{"compound": "Hf3In2B4", "space_group": "P-3m1", "method": "a learned potential, on slabs that it relaxed and DFT didn't", "average surface energy of the equilibrium crystal shape from slabs relaxed with a machine-learned potential rather than DFT [J m⁻²]": 1.27, "Wulff area fraction of the main facet family from slabs relaxed with a machine-learning potential but not with DFT [%]": 61, "flatness of the equilibrium crystal shape from slabs relaxed with a machine-learning potential rather than DFT": 3.22, "Wulff shape elongation (MLIP-relaxed slabs, no DFT relaxation)": 1, "Wulff shape sphericity (MLIP-relaxed slabs, no DFT relaxation)": 0.73}
{"compound": "orthorhombic GeSe", "system": "H interstitial (Hᵢ)", "method": "the study of a defect (r2SCAN+rVV10, against HSE06's band edges)", "E_form (mid-gap Fermi level, growth conditions favoring the defect) [eV]": 1.38}
{"compound": "V₂Pd₂N", "space_group": "R-3m", "method": "r2SCAN meta-GGA", "volume [Å3/atom]": 12.3}
{"compound": "Cu4O3", "space_group": "I41/amd", "system": "(112) surface, on: cation", "method": "r2SCAN meta-GGA", "NH₃ adsorption energy (ΔE_ads) at a cationic metal or metalloid center [eV]": -1.71}
{"compound": "Pm₂Zr₂O₇", "space_group": "Ama2", "method": "r2SCAN meta-GGA", "crystal density [g/cc]": 6.47, "E_compound − E_competing phases [meV per atom]": 23}
{"compound": "NiTeO₃", "space_group": "Pnma", "method": "r2SCAN+U", "heat of formation [eV per atom]": -1.18}
{"compound": "BaSi₄O₉", "space_group": "C2/m", "method": "PBE0", "volume [Å3/atom]": 14.8}
{"compound": "Rh2GaAl", "space_group": "Fm-3m", "system": "(210) surface", "method": "r2SCAN meta-GGA", "work function φ [eV]": 4.52}
{"compound": "CsZnIn2As3", "space_group": "P42/mmc", "system": "interstitial H", "method": "r2SCAN+rVV10, against HSE06's band edges", "formation energy of interstitial H⁺ with the Fermi level at the valence band maximum [eV]": 1.18}
{"compound": "Sr₄ThO₂(O₂)₄", "space_group": "I4/m", "system": "(001) surface", "method": "r2SCAN meta-GGA", "γ_surf [J m⁻²]": 0.61}
{"compound": "Lu₆V₅SiO₂₄", "space_group": "I-4m2", "method": "r2SCAN+U", "remark": "the magnetic order is undecided", "magnetic moment [μB per atom]": 0.03}
{"compound": "ramsdellite TiO₂", "space_group": "Pnma", "system": "He interstitial (Heᵢ)", "method": "revTPSS", "remark": "in a cell of 24 atoms", "interstitial helium binding energy [eV]": -0.88, "V(host + one He atom) − V(host) [Å3]": 8.0}
{"compound": "MgPdTeO6", "space_group": "P321", "method": "NEVPT2", "Ni²⁺ ³T_2 absorption band energy [eV]": 1.28, "E(³T_1(F)) of Ni²⁺ [eV]": 2.14, "Ni²⁺ ³A_2 → ³T_1(P) transition energy [eV]": 3.69}
{"compound": "SrLaPt₆P₂", "space_group": "P2/m", "method": "r2SCAN meta-GGA", "magnetic moment [μB per atom]": 0.00}
{"compound": "Sc₂HfSe₅", "space_group": "C2/m", "method": "r2SCAN+rVV10", "computed band gap Eg [eV]": 0.85}
{"compound": "Nb₅N₈", "space_group": "Cmm2", "method": "r2SCAN meta-GGA", "volume [Å3/atom]": 10.6}
{"compound": "HfCo5", "space_group": "F-43m", "method": "r2SCAN meta-GGA", "maximum magnetic moment on an individual atom [μ_B]": 1.92, "μ0M [T]": 1.21, "magnitude of the spin polarisation P at the Fermi energy [%]": 53, "energy by which FM order is favored over the best competing order [meV per magnetic atom]": 114}
{"compound": "BaSiP₂", "space_group": "C2/c", "method": "r2SCANh", "computed band gap Eg [eV]": 1.63}
{"compound": "Li₅SbTe", "space_group": "P4/mmm", "system": "neutral Te vacancy (V_Te), Te-rich", "method": "r2SCAN+rVV10", "E_form [eV]": 4.00}
{"compound": "MgCdZnTeO₆", "space_group": "Pna2₁", "method": "r2SCAN+rVV10", "magnetic moment [μB per atom]": 0.00}
{"compound": "HfSn₃O₈", "space_group": "Pmmm", "method": "the study of doping limits (r2SCAN, against HSE06's band edges)", "p-type pinning level E_pin − E_VBM [eV]": 0.59, "n-type doping limit (E_CBM − EF) [eV]": -1.61}
{"compound": "Co4NiPt", "space_group": "C2", "system": "(001) surface", "method": "r2SCAN meta-GGA", "work function φ [eV]": 4.93}
{"compound": "AlSb₂", "space_group": "Cmc2₁", "system": "(010) surface", "method": "r2SCAN+rVV10", "ionisation energy [eV]": 5.09}
{"compound": "TiVMnFe", "space_group": "F-43m", "system": "(211) surface", "method": "r2SCAN meta-GGA", "γ_surf [J m⁻²]": 2.40}